* bare Co(0001), C atom (bonded to 3 F and C) of intact adsorbed CF3COOH, coverage 1.19 per nm²: PBEsol ΔSCF on r2SCAN+rVV10 geometries (remark: not checked against measurements) C 1s binding energy shift with respect to C bound to 3 F and another C in gaseous CF3COOH (adsorbate-free surface's work function added) -2.50 eV